Computed values

compound, system, theory, remark, transition-state energy relative to the separated reactants [eV], activation barrier from the adsorbed state [eV]
"methylated amorphous SiO2 (a model of SiOCH), with 2.8 Si-CH3 and 1.4 OH per nm²", "reaction [C4H10O3P]* + Ru(chd)(CO)3 → [C4H10O3P]Ru(chd)(CO)2* + CO (Ru(chd)(CO)3 = tricarbonyl(1,3-cyclohexadiene)ruthenium) at a full inhibitor layer of butylphosphonic acid (bound by BuPO3H2 + OH* → PC4H10O3* + H2O; 0.7 per nm²), 1.45 nm² cell", rev-vdW-DF2//r²SCAN+rVV10, not checked against measurements; an unconfirmed saddle; one patch of a glass that a learned potential made; the slab may have a lower form, 1.89, 2.49